First-principles data

Within r2SCAN+SOC, Al4CuMo3 (P4/mmm) is found to have an electronic density of states near the Fermi level (within about 0.2 eV) of 0.542 states/eV per atom.